Simulation summary

DFT (PBEsol) predicts that ScAlN2 in I41/amd (at 8 GPa) has a relative change in volume ΔV/V0 of -3.260 %.
r2SCAN+rVV10 predicts that Ti2S2SeTe in No. 156 (remark: without LO-TO splitting) has a highest phonon wavenumber at q = 0 (without LO–TO splitting) of 369 1/cm.
PET-OMat-S (machine-learned potential) gives Co4Ni in No. 71 an atomic volume of 10.8 Å^3/atom.
optB88-vdW predicts that CaZn2Si in No. 166 has an atomic volume of 20.2 Å^3/atom.